{"formula": "K2PdSe2", "sg": "Immm", "xc": "DFT-HSE06", "volume per atom [A^3/atom]": 27.4}